First-principles data

Calculations on YBiO2S (space group P3m1) with HSE06+D3 yield a calculated smallest direct gap of 3.82 eV, a density ρ of 7.16 g/cm3 and a decomposition energy ΔEd (compound minus competing phases) of 59 meV/atom. With r2SCAN meta-GGA, we obtain for full-Heusler YPd2Sb a V/N of 19.4 Å3/atom. Calculations on lead(II) iodide (PbI2) (space group P6_3/mmc, hexagonal) with r2SCAN+rVV10 yield a formation energy from the elements of -0.65 eV/atom. As measured, PbI2 (trigonal, P-3m1) has a formation enthalpy of -0.6063 eV/atom (298 K). Calculations on CrVO4-type indium(III) phosphate with r2SCANh yield a calculated bandgap energy of 4.32 eV. In experiments on it, the band gap is 3.8 eV. With GGA-PBE, we obtain for LaRe4Si2 (space group Cmmm, orthorhombic) a V/N of 17.6 Å3/atom. With r2SCAN meta-GGA, we obtain for Pd2In3Sn (space group C222_1, orthorhombic) a magnetization M of 0.00 Bohr magnetons per atom. With VASP (PBEsol with hybrid band edges), we obtain for CuI with 10% CuBr, doped with 10^18 cm⁻³ S, grown at 180 °C with anion share 1 a log₁₀ of the hole density in cm⁻³ of 18.78, an acceptor energy level of 0.354 eV, a log10(compensating charge concentration [cm^-3]) of 17.72, a log10 of the solubility limit in cm⁻³ of 17.51 and a chemical potential excess over saturation of 0.0223 eV. Calculations on VNi (space group P4/mmm, tetragonal) with GGA-PBE yield a magnetization M of 0.00 Bohr magnetons per atom. Calculations on La2MoO6 (space group I-42m, tetragonal) with r2SCAN meta-GGA yield a magnetization M of 0.00 Bohr magnetons per atom. Calculations on Mg14ZnO15 (space group I4/m) with r2SCAN+rVV10 yield a formation energy from the elements of -2.93 eV/atom. With r2SCAN+D4, we obtain for Te4O9 (space group R-3, rhombohedral) a density ρ of 5.92 g/cm3 and a decomposition energy ΔEd (compound minus competing phases) of -6 meV/atom. When Te4O9 (R-3) is measured, the density is 5.9 g/cm³ (single crystal). With HSE06+D3, we obtain for KLiNb2O6 (space group P4mm) a calculated smallest direct gap of 3.35 eV, a density ρ of 4.39 g/cm3 and a decomposition energy ΔEd (compound minus competing phases) of 53 meV/atom. Calculations on EuMg2 (space group P63/mmc) with the free ion's multiplets yield a 300 K effective moment of the f-block ion in the free-ion limit of 7.9 μ_B. With HSE06 hybrid DFT, we obtain for Ca3Pb2Bi2O12 (space group P-31c, trigonal) a calculated smallest direct gap of 2.68 eV. Calculations on BaSrPtAl (space group P3m1) with r2SCAN+rVV10 yield a magnetization M of 0.00 Bohr magnetons per atom. Calculations on GaAs, doped with 10^17.6 cm⁻³ Zn, grown at 1000 °C with anion share 0.3 and 10^−2 bar of hydrogen, annealed at 500 °C with our DFT code (r2SCAN) yield a log₁₀ of the hole density in cm⁻³ of 17.56, an acceptor energy level of 0.0222 eV and a chemical potential excess over saturation of -1.38 eV.